Relaxed structures from a DFT study of these cases:
- a 2-atom In cluster on hydroxylated monoclinic HfO2(-111), with 2.3 terminal OH and 2.3 bridging OH per nm²
- a single In adatom on hydroxylated monoclinic HfO2(-111), with 2.3 terminal OH and 2.3 bridging OH per nm²
- a 3-atom In cluster on hydroxylated monoclinic HfO2(-111), with 2.3 terminal OH and 2.3 bridging OH per nm²
- a 4-atom In cluster on hydroxylated monoclinic HfO2(-111), with 2.3 terminal OH and 2.3 bridging OH per nm²
- a 5-atom In cluster on hydroxylated monoclinic HfO2(-111), with 2.3 terminal OH and 2.3 bridging OH per nm²
- a 6-atom In cluster on hydroxylated monoclinic HfO2(-111), with 2.3 terminal OH and 2.3 bridging OH per nm²

They can include metastable forms and reference structures, such as a clean host or a free molecule. Learned potentials proposed many of the starting structures, and made any amorphous part.

A slab (H12Hf36In6O78), relaxed in r2SCAN+rVV10 with the first 45 atoms held:
132
Lattice="11.8704 0 0 -4.9449 11.0328 0 0 0 29.8" pbc="T T F"
H 5.752 0.768 2.002
H 0.146 4.445 2.002
H 6.412 8.123 2.002
O 6.536 0.736 2.554
O 0.931 4.414 2.554
O 7.197 8.091 2.554
H 7.313 2.318 2.788
H 1.708 5.995 2.788
H -3.897 9.673 2.788
O 7.826 3.063 3.194
O 2.221 6.74 3.194
O -3.384 10.418 3.194
O 10.59 0.437 3.717
O 4.985 4.115 3.717
O -0.62 7.792 3.717
O 4.18 0.523 3.891
O -1.425 4.201 3.891
O 4.84 7.878 3.891
O 1.743 1.993 4.308
Hf 9.5 2.306 4.263
O 8.008 5.67 4.308
Hf 3.895 5.984 4.263
O 2.403 9.348 4.308
Hf -1.71 9.662 4.263
Hf 6.26 0.164 4.484
O 8.253 0.694 4.527
Hf 3.756 2.563 4.467
Hf 0.655 3.842 4.484
O 2.648 4.372 4.527
Hf -1.849 6.241 4.467
Hf 6.92 7.519 4.484
O -2.957 8.05 4.527
Hf 4.416 9.918 4.467
Hf 0.508 0.409 4.787
Hf 6.773 4.087 4.787
Hf 1.168 7.764 4.787
O 5.818 2.115 5.187
O 0.212 5.793 5.187
O 6.478 9.47 5.187
O -0.556 2.245 5.378
O 5.71 5.923 5.378
O 0.105 9.6 5.378
O 8.502 3.201 5.728
O 2.897 6.879 5.728
O -2.708 10.556 5.728
O 3.701 2.771 6.43
O -1.904 6.443 6.439
O 4.362 10.115 6.434
O 6.612 0.152 6.787
O 1.002 3.834 6.793
O 7.274 7.505 6.803
O 0.205 0.295 6.947
O 6.471 3.978 6.946
O 0.863 7.649 6.939
Hf 5.496 1.982 7.293
Hf -0.118 5.663 7.304
Hf 6.151 9.334 7.3
Hf 0.382 9.632 7.528
O 4.221 0.414 7.602
Hf -0.273 2.283 7.575
O -1.378 4.091 7.629
Hf 5.994 5.958 7.585
O 4.886 7.765 7.623
O 9.627 1.679 7.678
O 4.015 5.356 7.68
Hf 2.918 7.167 7.747
O -1.597 9.034 7.668
Hf -2.7 10.851 7.739
Hf 8.518 3.495 7.752
Hf 8.37 0.116 7.979
Hf 2.752 3.788 7.976
Hf -2.843 7.459 7.996
O 1.771 1.799 8.335
O 8.043 5.471 8.349
O 2.423 9.147 8.328
O 7.242 1.958 8.503
O 1.631 5.632 8.52
O -3.98 9.305 8.529
O 4.537 2.998 8.835
O -1.053 6.668 8.873
O 5.209 10.336 8.858
O -0.279 2.538 9.609
O 5.981 6.193 9.618
O 0.356 9.878 9.554
O 8.807 3.516 9.94
O 3.2 7.207 9.933
O -2.418 10.886 9.895
O 2.407 3.646 10.079
O -3.191 7.344 10.094
O 3.065 11.016 10.056
Hf 2.109 9.049 10.443
Hf 1.461 1.685 10.481
Hf 7.712 5.341 10.494
O 5.59 1.365 10.693
Hf 7.577 1.915 10.782
Hf 4.49 3.197 10.797
O 0.013 5.092 10.835
Hf 2.017 5.606 10.758
Hf -3.625 9.293 10.757
Hf 5.149 10.577 10.838
Hf -1.139 6.904 10.862
O 6.26 8.745 10.87
O 0.253 0.089 10.994
O 6.502 3.73 11.001
O 0.913 7.469 11.025
Hf -0.623 10.836 11.011
Hf -1.285 3.544 11.107
Hf 4.979 7.156 11.168
O 4.039 5.186 11.349
O 9.665 1.531 11.371
O -1.583 8.949 11.392
O -2.362 5.371 11.539
O 3.864 9.065 11.501
O 3.266 1.65 11.558
O 0.488 2.673 12.103
O 6.726 6.296 12.094
O 1.036 10.048 12.085
H 1.548 10.852 12.406
H 0.966 3.358 12.601
O 7.269 1.23 12.69
H 7.204 6.896 12.682
O 1.784 5.335 12.821
O -3.794 8.9 12.836
H 2.658 5.337 13.235
H 7.97 0.882 13.266
H -2.933 8.843 13.269
In 0.638 7.318 13.626
In 10.078 2.14 13.788
In 3.843 8.227 13.873
In 6.381 9.665 14.121
In 1.782 9.99 15.231
In 4.548 10.95 15.725

A slab (H12Hf36In6O78), relaxed in r2SCAN+rVV10 with the first 45 atoms held:
132
Lattice="11.8704 0 0 -4.9449 11.0328 0 0 0 29.8" pbc="T T F"
H 5.752 0.768 2.002
H 0.146 4.445 2.002
H 6.412 8.123 2.002
O 6.536 0.736 2.554
O 0.931 4.414 2.554
O 7.197 8.091 2.554
H 7.313 2.318 2.788
H 1.708 5.995 2.788
H -3.897 9.673 2.788
O 7.826 3.063 3.194
O 2.221 6.74 3.194
O -3.384 10.418 3.194
O 10.59 0.437 3.717
O 4.985 4.115 3.717
O -0.62 7.792 3.717
O 4.18 0.523 3.891
O -1.425 4.201 3.891
O 4.84 7.878 3.891
O 1.743 1.993 4.308
Hf 9.5 2.306 4.263
O 8.008 5.67 4.308
Hf 3.895 5.984 4.263
O 2.403 9.348 4.308
Hf -1.71 9.662 4.263
Hf 6.26 0.164 4.484
O 8.253 0.694 4.527
Hf 3.756 2.563 4.467
Hf 0.655 3.842 4.484
O 2.648 4.372 4.527
Hf -1.849 6.241 4.467
Hf 6.92 7.519 4.484
O -2.957 8.05 4.527
Hf 4.416 9.918 4.467
Hf 0.508 0.409 4.787
Hf 6.773 4.087 4.787
Hf 1.168 7.764 4.787
O 5.818 2.115 5.187
O 0.212 5.793 5.187
O 6.478 9.47 5.187
O -0.556 2.245 5.378
O 5.71 5.923 5.378
O 0.105 9.6 5.378
O 8.502 3.201 5.728
O 2.897 6.879 5.728
O -2.708 10.556 5.728
O 3.706 2.772 6.43
O -1.903 6.445 6.427
O 4.358 10.132 6.44
O 6.623 0.153 6.801
O 1.008 3.823 6.783
O 7.271 7.513 6.795
O 0.204 0.298 6.941
O 6.468 3.972 6.945
O 0.866 7.663 6.942
Hf 5.502 1.977 7.292
Hf -0.107 5.653 7.288
Hf 6.136 9.343 7.306
Hf -0.275 2.279 7.545
O 4.222 0.415 7.578
O -1.384 4.09 7.603
Hf 5.996 5.961 7.568
O 4.881 7.766 7.602
Hf 0.39 9.648 7.568
O 9.622 1.678 7.686
Hf 8.509 3.49 7.747
O 4.027 5.353 7.69
O -1.582 9.041 7.694
Hf -2.687 10.858 7.741
Hf 2.911 7.172 7.751
Hf 8.373 0.114 8.022
Hf 2.759 3.796 7.971
Hf -2.847 7.467 7.963
O 1.766 1.796 8.335
O 8.04 5.466 8.333
O 2.421 9.154 8.355
O 7.229 1.952 8.533
O 1.635 5.632 8.487
O -3.968 9.317 8.518
O -1.056 6.673 8.823
O 4.538 2.955 8.854
O 5.201 10.329 8.874
O -0.28 2.555 9.575
O 5.998 6.243 9.595
O 0.398 9.986 9.61
O 8.816 3.522 9.921
O 3.206 7.196 9.919
O -2.366 10.904 9.917
O -3.186 7.324 10.047
O 8.037 0.007 10.131
O 2.416 3.67 10.056
Hf 1.47 1.695 10.461
Hf 7.734 5.361 10.479
Hf 2.1 9.031 10.469
O 0.001 5.059 10.709
Hf -3.596 9.286 10.71
Hf 7.6 1.956 10.814
Hf 4.488 3.235 10.805
Hf 2 5.606 10.787
Hf -1.108 6.88 10.778
O 6.281 8.746 10.821
O 6.495 3.792 10.915
Hf 5.178 10.562 10.891
O 0.281 0.095 10.953
O 5.62 1.417 10.953
Hf -1.26 3.505 11.043
O 0.899 7.433 10.964
Hf 4.992 7.156 11.119
Hf -0.629 10.855 11.15
O -1.546 8.89 11.321
O 9.704 1.58 11.401
O 4.066 5.226 11.374
O 3.226 1.713 11.549
O 3.882 9.001 11.506
O -2.332 5.351 11.552
O 0.444 2.737 12.113
O 6.755 6.354 12.11
O 1.087 9.989 12.093
H 0.978 3.53 12.44
H 7.328 7.105 12.419
O 1.683 4.987 12.698
O -3.751 8.556 12.685
O 7.654 1.906 12.873
H 1.167 9.664 12.998
H -2.867 8.498 13.069
H 2.416 5.01 13.323
H 6.845 1.904 13.393
In 9.49 0.832 13.844
In 3.887 8.989 13.944
In 2.545 0.318 14.059
In 6.852 9.686 14.324
In 0.212 1.918 14.608
In 5.71 6.714 14.663

A slab (H12Hf36In6O78), relaxed in r2SCAN+rVV10 with the first 45 atoms held:
132
Lattice="11.8704 0 0 -4.9449 11.0328 0 0 0 29.8" pbc="T T F"
H 5.752 0.768 2.002
H 0.146 4.445 2.002
H 6.412 8.123 2.002
O 6.536 0.736 2.554
O 0.931 4.414 2.554
O 7.197 8.091 2.554
H 7.313 2.318 2.788
H 1.708 5.995 2.788
H -3.897 9.673 2.788
O 7.826 3.063 3.194
O 2.221 6.74 3.194
O -3.384 10.418 3.194
O 10.59 0.437 3.717
O 4.985 4.115 3.717
O -0.62 7.792 3.717
O 4.18 0.523 3.891
O -1.425 4.201 3.891
O 4.84 7.878 3.891
O 1.743 1.993 4.308
Hf 9.5 2.306 4.263
O 8.008 5.67 4.308
Hf 3.895 5.984 4.263
O 2.403 9.348 4.308
Hf -1.71 9.662 4.263
Hf 6.26 0.164 4.484
O 8.253 0.694 4.527
Hf 3.756 2.563 4.467
Hf 0.655 3.842 4.484
O 2.648 4.372 4.527
Hf -1.849 6.241 4.467
Hf 6.92 7.519 4.484
O -2.957 8.05 4.527
Hf 4.416 9.918 4.467
Hf 0.508 0.409 4.787
Hf 6.773 4.087 4.787
Hf 1.168 7.764 4.787
O 5.818 2.115 5.187
O 0.212 5.793 5.187
O 6.478 9.47 5.187
O -0.556 2.245 5.378
O 5.71 5.923 5.378
O 0.105 9.6 5.378
O 8.502 3.201 5.728
O 2.897 6.879 5.728
O -2.708 10.556 5.728
O 3.7 2.791 6.439
O -1.899 6.463 6.433
O 4.37 10.133 6.43
O 6.612 0.157 6.794
O 1.021 3.836 6.799
O 7.286 7.505 6.793
O 0.207 0.297 6.944
O 6.47 3.982 6.944
O 0.864 7.656 6.951
Hf 5.471 1.993 7.315
Hf -0.11 5.659 7.299
Hf 6.161 9.329 7.289
Hf -0.266 2.292 7.527
O 4.211 0.411 7.58
O -1.388 4.087 7.56
Hf 5.997 5.965 7.554
O 4.883 7.771 7.581
Hf 0.392 9.646 7.573
O 9.632 1.677 7.687
Hf 8.514 3.495 7.738
O 4.027 5.365 7.702
Hf 2.908 7.178 7.743
O -1.578 9.026 7.713
Hf -2.691 10.843 7.752
Hf 8.36 0.118 7.968
Hf 2.78 3.797 8.025
Hf -2.834 7.457 8.002
O 1.762 1.801 8.34
O 8.034 5.472 8.347
O 2.446 9.157 8.33
O 7.233 1.956 8.511
O 1.632 5.641 8.525
O -3.978 9.296 8.527
O 5.207 10.32 8.849
O 4.529 2.966 8.887
O -1.093 6.587 8.869
O -0.268 2.625 9.561
O 6.009 6.293 9.586
O 0.422 9.983 9.586
O 8.828 3.51 9.885
O 3.243 7.225 9.913
O -2.398 10.882 9.906
O 8.046 0.006 10.07
O 2.425 3.702 10.14
O -3.176 7.34 10.125
Hf 1.446 1.683 10.44
Hf 7.749 5.354 10.469
Hf 2.134 9.06 10.464
Hf 7.604 1.949 10.748
O 5.628 1.42 10.844
Hf 2.007 5.675 10.781
O 0.879 7.491 10.815
Hf -3.583 9.312 10.773
Hf 5.157 10.58 10.798
O 0.239 0.102 10.934
Hf 4.502 3.233 10.938
O 0.045 5.085 10.941
Hf -1.111 6.864 10.866
O 6.298 8.774 10.877
O 6.533 3.793 10.961
Hf -1.262 3.481 11.055
Hf 5.012 7.196 11.074
Hf -0.596 10.887 11.127
O -1.493 8.93 11.299
O 9.675 1.576 11.39
O 4.111 5.284 11.394
O 3.203 1.642 11.462
O 9.506 5.271 11.54
O 3.932 9.048 11.551
O 0.379 2.616 12.095
O 6.747 6.373 12.119
O 1.162 10.031 12.094
H 7.307 7.085 12.488
H 1.703 10.716 12.538
O 7.468 1.457 12.785
H 0.894 3.054 12.794
O 2.037 5.869 12.816
O -3.596 8.885 12.806
H 8.354 1.39 13.161
H 1.279 6.194 13.318
H 7.587 9.155 13.423
In -1.341 8.324 13.673
In 3.14 1.992 13.852
In 3.892 4.859 13.85
In 6.076 2.51 14.371
In -0.139 10.832 14.709
In 6.775 5.516 14.783

A slab (H12Hf36In6O78), relaxed in r2SCAN+rVV10 with the first 45 atoms held:
132
Lattice="11.8704 0 0 -4.9449 11.0328 0 0 0 29.8" pbc="T T F"
H 5.752 0.768 2.002
H 0.146 4.445 2.002
H 6.412 8.123 2.002
O 6.536 0.736 2.554
O 0.931 4.414 2.554
O 7.197 8.091 2.554
H 7.313 2.318 2.788
H 1.708 5.995 2.788
H -3.897 9.673 2.788
O 7.826 3.063 3.194
O 2.221 6.74 3.194
O -3.384 10.418 3.194
O 10.59 0.437 3.717
O 4.985 4.115 3.717
O -0.62 7.792 3.717
O 4.18 0.523 3.891
O -1.425 4.201 3.891
O 4.84 7.878 3.891
O 1.743 1.993 4.308
Hf 9.5 2.306 4.263
O 8.008 5.67 4.308
Hf 3.895 5.984 4.263
O 2.403 9.348 4.308
Hf -1.71 9.662 4.263
Hf 6.26 0.164 4.484
O 8.253 0.694 4.527
Hf 3.756 2.563 4.467
Hf 0.655 3.842 4.484
O 2.648 4.372 4.527
Hf -1.849 6.241 4.467
Hf 6.92 7.519 4.484
O -2.957 8.05 4.527
Hf 4.416 9.918 4.467
Hf 0.508 0.409 4.787
Hf 6.773 4.087 4.787
Hf 1.168 7.764 4.787
O 5.818 2.115 5.187
O 0.212 5.793 5.187
O 6.478 9.47 5.187
O -0.556 2.245 5.378
O 5.71 5.923 5.378
O 0.105 9.6 5.378
O 8.502 3.201 5.728
O 2.897 6.879 5.728
O -2.708 10.556 5.728
O 3.698 2.768 6.434
O -1.901 6.452 6.432
O 4.365 10.128 6.432
O 6.611 0.151 6.794
O 1.015 3.828 6.794
O 7.277 7.509 6.795
O 0.204 0.294 6.938
O 6.468 3.98 6.945
O 0.867 7.657 6.947
Hf 5.488 1.98 7.299
Hf -0.111 5.655 7.29
Hf 6.154 9.333 7.291
Hf -0.272 2.278 7.536
O 4.221 0.408 7.612
O -1.381 4.088 7.591
Hf 5.993 5.963 7.581
O 4.884 7.77 7.599
Hf 0.392 9.637 7.58
O 9.626 1.679 7.673
Hf 8.511 3.497 7.74
O 4.021 5.358 7.695
Hf 2.915 7.18 7.745
O -1.585 9.027 7.694
Hf -2.69 10.84 7.751
Hf 8.36 0.121 7.979
Hf 2.767 3.79 7.992
Hf -2.849 7.465 7.988
O 1.762 1.783 8.343
O 8.044 5.474 8.34
O 2.45 9.157 8.339
O 7.233 1.959 8.505
O 1.633 5.643 8.51
O -3.982 9.307 8.526
O -1.07 6.637 8.846
O 5.214 10.345 8.849
O 4.537 2.967 8.859
O -0.292 2.55 9.571
O 5.998 6.254 9.603
O 0.402 9.903 9.604
O 8.826 3.51 9.899
O 3.229 7.22 9.936
O -2.397 10.864 9.932
O 8.041 0.018 10.079
O 2.393 3.664 10.078
O -3.176 7.343 10.093
Hf 1.454 1.672 10.46
Hf 7.728 5.362 10.476
Hf 2.133 9.038 10.482
Hf 2.003 5.629 10.744
O 5.638 1.395 10.846
Hf 7.613 1.954 10.782
Hf 4.496 3.209 10.844
O 0.017 5.054 10.803
Hf -1.105 6.856 10.809
Hf -3.599 9.297 10.783
Hf 5.155 10.594 10.802
O 6.516 3.777 10.926
O 0.9 7.438 10.925
O 6.281 8.782 10.86
O 0.246 0.105 11
Hf -1.268 3.474 11.043
Hf 4.995 7.225 11.135
Hf -0.596 10.883 11.127
O 4.072 5.196 11.302
O 9.675 1.576 11.426
O -1.519 8.875 11.351
O 3.219 1.679 11.48
O -2.343 5.305 11.549
O 3.924 9.084 11.541
O 0.448 2.714 12.119
O 6.76 6.344 12.08
O 1.128 9.968 12.085
H 0.997 3.445 12.464
H 7.276 6.973 12.612
O 7.439 1.758 12.85
O 1.896 5.323 12.78
O -3.683 8.856 12.814
H 1.557 10.516 12.754
H 8.288 1.724 13.306
H 1.167 5.641 13.323
H 7.509 9.238 13.379
In 4.14 5.694 13.681
In -1.465 8.777 13.743
In 3.302 0.777 13.961
In 5.669 2.482 14.192
In 0.959 2.094 15.072
In 3.534 3.535 15.668

A slab (H12Hf36In6O78), relaxed in PBEsol with the first 45 atoms held:
132
Lattice="11.8704 0 0 -4.9449 11.0328 0 0 0 29.8" pbc="T T F"
H 5.752 0.768 2.002
H 0.146 4.445 2.002
H 6.412 8.123 2.002
O 6.536 0.736 2.554
O 0.931 4.414 2.554
O 7.197 8.091 2.554
H 7.313 2.318 2.788
H 1.708 5.995 2.788
H -3.897 9.673 2.788
O 7.826 3.063 3.194
O 2.221 6.74 3.194
O -3.384 10.418 3.194
O 10.59 0.437 3.717
O 4.985 4.115 3.717
O -0.62 7.792 3.717
O 4.18 0.523 3.891
O -1.425 4.201 3.891
O 4.84 7.878 3.891
O 1.743 1.993 4.308
Hf 9.5 2.306 4.263
O 8.008 5.67 4.308
Hf 3.895 5.984 4.263
O 2.403 9.348 4.308
Hf -1.71 9.662 4.263
Hf 6.26 0.164 4.484
O 8.253 0.694 4.527
Hf 3.756 2.563 4.467
Hf 0.655 3.842 4.484
O 2.648 4.372 4.527
Hf -1.849 6.241 4.467
Hf 6.92 7.519 4.484
O -2.957 8.05 4.527
Hf 4.416 9.918 4.467
Hf 0.508 0.409 4.787
Hf 6.773 4.087 4.787
Hf 1.168 7.764 4.787
O 5.818 2.115 5.187
O 0.212 5.793 5.187
O 6.478 9.47 5.187
O -0.556 2.245 5.378
O 5.71 5.923 5.378
O 0.105 9.6 5.378
O 8.502 3.201 5.728
O 2.897 6.879 5.728
O -2.708 10.556 5.728
O 3.701 2.796 6.438
O -1.897 6.466 6.432
O 4.372 10.137 6.429
O 6.611 0.161 6.795
O 1.022 3.838 6.799
O 7.287 7.508 6.794
O 0.211 0.298 6.941
O 6.474 3.984 6.941
O 0.868 7.658 6.948
Hf 5.47 1.992 7.309
Hf -0.108 5.655 7.292
Hf 6.161 9.325 7.283
Hf -0.262 2.296 7.527
O 4.209 0.412 7.577
O -1.389 4.087 7.555
Hf 6.001 5.97 7.554
O 4.881 7.772 7.574
Hf 0.397 9.65 7.575
O 9.636 1.681 7.692
Hf 8.512 3.495 7.738
O 4.031 5.37 7.708
Hf 2.904 7.178 7.745
O -1.575 9.029 7.717
Hf -2.694 10.842 7.752
Hf 8.363 0.124 7.97
Hf 2.782 3.805 8.03
Hf -2.831 7.462 8.004
O 1.758 1.802 8.341
O 8.032 5.473 8.349
O 2.444 9.161 8.332
O 7.235 1.958 8.51
O 1.634 5.641 8.524
O -3.976 9.296 8.527
O 5.21 10.322 8.841
O 4.529 2.968 8.881
O -1.089 6.584 8.863
O -0.268 2.634 9.562
O 6.015 6.305 9.583
O 0.422 9.987 9.586
O 8.832 3.514 9.888
O 3.241 7.23 9.915
O -2.4 10.883 9.909
O 8.053 0.011 10.064
O 2.428 3.704 10.139
O -3.171 7.341 10.118
Hf 1.446 1.681 10.438
Hf 7.752 5.357 10.469
Hf 2.132 9.066 10.467
Hf 7.608 1.956 10.741
O 5.629 1.429 10.836
Hf 2.019 5.681 10.789
O 0.882 7.495 10.83
Hf -3.577 9.314 10.768
Hf 5.157 10.58 10.789
O 0.241 0.1 10.939
Hf 4.5 3.232 10.928
Hf -1.107 6.862 10.856
O 6.3 8.782 10.871
O 6.536 3.797 10.964
O 0.053 5.089 10.955
Hf -1.255 3.482 11.06
Hf 5.017 7.2 11.073
Hf -0.588 10.889 11.133
O -1.492 8.929 11.294
O 9.67 1.582 11.403
O 4.119 5.287 11.381
O 3.209 1.643 11.454
O -2.356 5.277 11.534
O 3.938 9.053 11.542
O 0.384 2.611 12.093
O 6.759 6.397 12.118
O 1.178 10.064 12.091
H 7.325 7.146 12.456
H 1.718 10.807 12.491
O 7.451 1.377 12.762
H 0.931 3.039 12.791
O 2.058 5.882 12.82
O -3.619 8.803 12.793
H 8.357 1.306 13.117
H 1.291 6.216 13.323
H 7.588 9.127 13.424
In -1.349 8.307 13.672
In 3.902 4.821 13.849
In 3.135 1.964 13.858
In 6.069 2.489 14.369
In 6.784 5.492 14.729
In -0.136 10.807 14.696

A slab (H12Hf36In6O78), relaxed in rev-vdW-DF2 with the first 45 atoms held:
132
Lattice="11.8704 0 0 -4.9449 11.0328 0 0 0 29.8" pbc="T T F"
H 5.752 0.768 2.002
H 0.146 4.445 2.002
H 6.412 8.123 2.002
O 6.536 0.736 2.554
O 0.931 4.414 2.554
O 7.197 8.091 2.554
H 7.313 2.318 2.788
H 1.708 5.995 2.788
H -3.897 9.673 2.788
O 7.826 3.063 3.194
O 2.221 6.74 3.194
O -3.384 10.418 3.194
O 10.59 0.437 3.717
O 4.985 4.115 3.717
O -0.62 7.792 3.717
O 4.18 0.523 3.891
O -1.425 4.201 3.891
O 4.84 7.878 3.891
O 1.743 1.993 4.308
Hf 9.5 2.306 4.263
O 8.008 5.67 4.308
Hf 3.895 5.984 4.263
O 2.403 9.348 4.308
Hf -1.71 9.662 4.263
Hf 6.26 0.164 4.484
O 8.253 0.694 4.527
Hf 3.756 2.563 4.467
Hf 0.655 3.842 4.484
O 2.648 4.372 4.527
Hf -1.849 6.241 4.467
Hf 6.92 7.519 4.484
O -2.957 8.05 4.527
Hf 4.416 9.918 4.467
Hf 0.508 0.409 4.787
Hf 6.773 4.087 4.787
Hf 1.168 7.764 4.787
O 5.818 2.115 5.187
O 0.212 5.793 5.187
O 6.478 9.47 5.187
O -0.556 2.245 5.378
O 5.71 5.923 5.378
O 0.105 9.6 5.378
O 8.502 3.201 5.728
O 2.897 6.879 5.728
O -2.708 10.556 5.728
O -1.902 6.462 6.447
O 4.365 10.132 6.444
O 3.696 2.791 6.455
O 6.614 0.16 6.81
O 1.027 3.835 6.817
O 7.288 7.506 6.808
O 0.208 0.296 6.959
O 6.47 3.978 6.96
O 0.864 7.652 6.967
Hf 5.47 1.995 7.334
Hf -0.107 5.656 7.313
Hf 6.159 9.329 7.304
O 4.208 0.41 7.604
Hf -0.263 2.291 7.554
O -1.39 4.086 7.585
Hf 5.999 5.964 7.581
O 4.88 7.77 7.607
Hf 0.395 9.646 7.6
O 9.63 1.674 7.701
O 4.026 5.36 7.719
O -1.578 9.021 7.729
Hf 8.509 3.489 7.758
Hf 2.902 7.171 7.764
Hf -2.696 10.838 7.771
Hf 8.359 0.114 8.001
Hf -2.837 7.452 8.03
Hf 2.78 3.79 8.064
O 1.763 1.796 8.377
O 8.033 5.468 8.379
O 2.443 9.155 8.363
O 7.227 1.952 8.553
O 1.628 5.632 8.565
O -3.981 9.293 8.561
O 4.535 2.963 8.932
O -1.086 6.584 8.902
O 5.213 10.327 8.88
O -0.277 2.61 9.604
O 5.998 6.271 9.625
O 0.41 9.97 9.629
O 8.829 3.508 9.925
O -2.394 10.876 9.947
O 3.24 7.223 9.952
O 3.099 11.03 10.114
O 2.42 3.686 10.196
O -3.179 7.332 10.162
Hf 1.452 1.674 10.494
Hf 7.744 5.346 10.519
Hf 2.131 9.054 10.516
Hf 7.604 1.942 10.808
Hf 2.012 5.669 10.847
Hf -3.584 9.305 10.825
Hf 5.155 10.569 10.843
O 5.623 1.409 10.906
Hf -1.117 6.856 10.903
O 0.875 7.486 10.889
O 6.291 8.762 10.888
O 0.24 0.094 11.011
Hf 4.492 3.219 11.003
O 6.533 3.785 11.043
O 0.042 5.074 10.985
Hf -1.262 3.47 11.115
Hf 5.008 7.183 11.13
Hf -0.597 10.868 11.195
O 4.106 5.273 11.45
O -1.505 8.912 11.38
O 9.672 1.569 11.46
O 3.196 1.625 11.56
O 9.501 5.269 11.612
O 3.931 9.039 11.622
O 0.385 2.612 12.168
O 6.756 6.388 12.182
O 1.166 10.027 12.163
H 7.313 7.137 12.524
H 1.714 10.744 12.582
O 7.463 1.381 12.841
H 0.92 3.085 12.842
O 2.014 5.839 12.89
O -3.655 8.841 12.865
H 8.361 1.311 13.213
H 1.244 6.165 13.39
H 7.534 9.172 13.474
In -1.38 8.253 13.83
In 3.105 1.916 14.042
In 3.903 4.83 14.009
In 6.101 2.51 14.489
In 6.889 5.546 14.871
In -0.061 10.759 14.893

A slab (H12Hf36In6O78), relaxed in PBEsol with the first 45 atoms held:
132
Lattice="11.8704 0 0 -4.9449 11.0328 0 0 0 29.8" pbc="T T F"
H 5.752 0.768 2.002
H 0.146 4.445 2.002
H 6.412 8.123 2.002
O 6.536 0.736 2.554
O 0.931 4.414 2.554
O 7.197 8.091 2.554
H 7.313 2.318 2.788
H 1.708 5.995 2.788
H -3.897 9.673 2.788
O 7.826 3.063 3.194
O 2.221 6.74 3.194
O -3.384 10.418 3.194
O 10.59 0.437 3.717
O 4.985 4.115 3.717
O -0.62 7.792 3.717
O 4.18 0.523 3.891
O -1.425 4.201 3.891
O 4.84 7.878 3.891
O 1.743 1.993 4.308
Hf 9.5 2.306 4.263
O 8.008 5.67 4.308
Hf 3.895 5.984 4.263
O 2.403 9.348 4.308
Hf -1.71 9.662 4.263
Hf 6.26 0.164 4.484
O 8.253 0.694 4.527
Hf 3.756 2.563 4.467
Hf 0.655 3.842 4.484
O 2.648 4.372 4.527
Hf -1.849 6.241 4.467
Hf 6.92 7.519 4.484
O -2.957 8.05 4.527
Hf 4.416 9.918 4.467
Hf 0.508 0.409 4.787
Hf 6.773 4.087 4.787
Hf 1.168 7.764 4.787
O 5.818 2.115 5.187
O 0.212 5.793 5.187
O 6.478 9.47 5.187
O -0.556 2.245 5.378
O 5.71 5.923 5.378
O 0.105 9.6 5.378
O 8.502 3.201 5.728
O 2.897 6.879 5.728
O -2.708 10.556 5.728
O 3.699 2.772 6.434
O -1.901 6.457 6.431
O 4.366 10.127 6.43
O 6.61 0.155 6.793
O 1.015 3.831 6.793
O 7.277 7.511 6.796
O 0.209 0.296 6.935
O 6.473 3.981 6.941
O 0.869 7.657 6.944
Hf 5.485 1.978 7.291
Hf -0.112 5.653 7.283
Hf 6.154 9.328 7.285
Hf -0.268 2.283 7.534
O 4.217 0.41 7.607
O -1.384 4.089 7.583
Hf 5.996 5.966 7.58
O 4.882 7.77 7.599
Hf 0.394 9.641 7.579
O 9.627 1.683 7.678
Hf 8.508 3.5 7.74
O 4.02 5.363 7.694
Hf 2.908 7.179 7.747
O -1.585 9.032 7.698
Hf -2.695 10.842 7.752
Hf 8.362 0.124 7.975
Hf 2.767 3.799 7.997
Hf -2.848 7.47 7.993
O 1.757 1.786 8.348
O 8.038 5.477 8.345
O 2.444 9.158 8.339
O 7.233 1.958 8.505
O 1.631 5.642 8.51
O -3.98 9.307 8.527
O -1.071 6.635 8.842
O 5.216 10.347 8.838
O 4.544 2.98 8.851
O -0.291 2.563 9.568
O 5.991 6.243 9.602
O 0.393 9.904 9.6
O 8.818 3.514 9.897
O 3.221 7.216 9.938
O -2.402 10.873 9.935
O 8.046 0.013 10.064
O 2.397 3.669 10.078
O -3.177 7.345 10.093
Hf 1.449 1.678 10.467
Hf 7.722 5.364 10.485
Hf 2.12 9.041 10.483
O 5.629 1.4 10.814
Hf 7.614 1.948 10.76
Hf 4.496 3.207 10.834
O 0.019 5.062 10.811
Hf 2.008 5.631 10.755
Hf -1.109 6.856 10.804
O 6.279 8.788 10.846
Hf -3.595 9.304 10.78
Hf 5.151 10.589 10.789
O 0.899 7.443 10.949
O 0.242 0.103 11.003
Hf -1.266 3.479 11.041
O 6.529 3.769 10.984
Hf 4.997 7.227 11.127
Hf -0.597 10.889 11.131
O 4.075 5.195 11.308
O -1.516 8.88 11.335
O 9.665 1.585 11.423
O 3.222 1.691 11.479
O -2.341 5.309 11.541
O 3.927 9.08 11.531
O 0.433 2.716 12.114
O 6.768 6.385 12.075
O 1.148 10.019 12.079
H 0.991 3.444 12.487
H 7.299 7.09 12.532
H 1.63 10.717 12.586
O 7.402 1.467 12.792
O 1.892 5.303 12.788
O -3.706 8.766 12.799
H 8.274 1.442 13.229
H 1.159 5.659 13.32
H 7.51 9.196 13.376
In 4.145 5.694 13.693
In -1.457 8.767 13.738
In 3.269 0.747 13.995
In 5.665 2.388 14.139
In 1.152 2.141 15.382
In 3.707 3.55 15.748
